With DFT (r2SCAN), we obtain for FrO2Pt (Cmcm) a calculated band gap of 0.00 eV.